With DFT-PBEsol, we obtain for Sr₂Co₄CuSb₃ (No. 115) a volume of 18.7 Å³ per atom.